First-principles data

With RPBE//rev-vdW-DF2, we obtain for the reaction CHCH(O)CHCHC* → CCHCHCHO* + CH* on W(110) (remark: not checked against measurements) a reaction energy (each species adsorbed separately) of -1.11 eV.

Calculations on an O atom (bonded to 2 In and 1 Zn; 3.66 Å from the defect) at an O vacancy (charge +2; the missing O was bonded to 3 In and 1 Zn; nearest metals Zn at 2.1 Å, In at 2.2 Å, In at 2.3 Å, In at 2.3 Å and Ga at 3.4 Å) in amorphous In-Ga-Zn oxide (In:Ga:Zn = 10:1:1) with HSE06 on r²SCAN geometries (remark: such values missed their lab check; a learned potential made the glass) yield a quadrupole coupling C_Q of ¹⁷O of 5.25 MHz.

Calculations on substitutional B on the Si site in alpha-quartz SiO₂ (charge -1, C2 symmetry, local vibrational mode: the highest of 2, in a phonon gap) with PBEsol at r²SCAN's lattice (remark: its lab check passed, but had no case like this; may lie within the host's longitudinal optical band) yield a harmonic wavenumber of 898 cm-1.

Calculations on the gas-phase reaction ZrCl3(OEt) → ZrCl2(OEt) + Cl with ωB97M(2)//PBE0-D3(BJ) (remark: not checked against measurements) yield a bond dissociation enthalpy at 298 K of 484.1 kJ/mol.

With r²SCAN+rVV10, we obtain for the reaction [C6H8]H* + RuO4 → [C6H8]ORuO2(OH)* at a full inhibitor layer of 1-hexyne (bound by BuCCH → C6H9* + ½ H2; 6.1 per nm²) on clean (111) facet of Cu (simulation cell cross-section 1.48 nm²) (remark: not checked against measurements) a reaction energy (from the separated reactants to the adsorbed products) of -1.40 eV.

Calculations on a pair of neutral P and Bi atoms in vacuum (lowest-energy state found, zero impact parameter, as a function of c.m. collision energy) with scalar-relativistic ωB97M-V (remark: not checked against measurements) yield a distance of closest approach (at 300 eV) of 0.852 Å, a distance of closest approach (at 1000 eV) of 0.608 Å and a distance of closest approach (at 3000 eV) of 0.4223 Å.

With CCSD(T)//ωB97X-D3(BJ), we obtain for dissociative electron attachment to gas-phase CuClBr yielding CuBr⁻ + Cl (remark: not checked against measurements) a thermochemical threshold energy at 0 K of 1.09 eV.

With PBEsol, we obtain for orthorhombic LaYO₃ in Pnma (remark: a very soft mode makes the permittivity uncertain along one axis) a static dielectric constant (at 0 K) of 42.7.